We ran B3LYP on Al3V3N8 (Pm) and found that its theoretical band-gap energy is 2.02 eV.
We ran PBE+U on orthorhombic NaLiFeO2 (Cmc2_1, no. 36) and found that its lattice constant a is 2.898 Å, its b-axis lattice constant is 10.16 Å and its lattice parameter c is 8.543 Å.
When tetragonal HfZr2TiO8 (I-4, no. 82) (under uniaxial strain of +2% in the [110] direction) is calculated with PBEsol, the theoretical smallest direct gap is 3.448 eV.
We ran PBE on β-Cu2P2O7 and found that its crystallographic density Dx is 3.877 g/cm³, its mean NN distance is 1.611 Å, its lattice constant a is 7.188 Å, its b-axis lattice constant is 8.247 Å, its lattice parameter c is 4.677 Å and its angle between the a and c axes of the conventional cell is 111.6 degrees. As measured, Cu2P2O7 (C2/c) has a density of 4.15 g/cm³.